First-principles data

| Formula | Space group | Case | Method | Remark | Result |
|---|---|---|---|---|---|
| 4H-SiC | P63mc | Mg on Si's site next to P on Si's site, 4H polytype, charge 0, spin 1/2, on the quasi-cubic site of Si and the quasi-cubic site of Si, about C1 symmetry, nucleus: Si with 4 C at 1.85 to 1.91 Å, 1.85 Å from the atom with the most spin | HSE06 | - | Voronoi atomic spin population ρ 0.003 electrons; local s-channel spin population (PAW-sphere projection) -0.003 electrons; local p-channel spin population (PAW-sphere projection) -0.007 electrons; d-projected spin magnetization within the atom's PAW sphere 0.010 electrons |
| HfZrO4 | Pc | F on O's site next to Ti on Hf's site, polar orthorhombic phase, Hf and Zr in alternate (001) planes, charge -1, spin 1, on the O site with 2 Hf and 1 Zr at a mean 2.11 Å, about C1 symmetry, nucleus: O with 1 Hf at 2.10 Å, 2 Zr at 2.13 to 2.18 Å and 1 Ti at 2.20 Å, 2.2 Å from the atom with the most spin | r2SCAN on HSE06 geometries | - | Voronoi atomic spin population ρ 0.037 electrons |
| HfO2 | Pca21 | La on Hf's site next to Y on Hf's site, charge -1, spin 1/2, about C1 symmetry, nucleus: Hf with 7 O at 2.03 to 2.27 Å, 2.06 Å from the atom with the most spin | DD-PBE0 on HSE06 geometries | this charge is never the stable one; the electron may be partly the host's own | Voronoi atomic spin population ρ -0.014 electrons |
| diamond cubic Si | Fd-3m | Al_Si–Te_Si complex, charge 0, spin 1/2, about C3v symmetry, nucleus: Si with 4 Si at 2.35 to 2.36 Å, 5.77 Å from the atom with the most spin, mean of 3 alike | PBEsol on HSE06 geometries | the cell is far too small for this state | Voronoi atomic spin population ρ 0.004 electrons |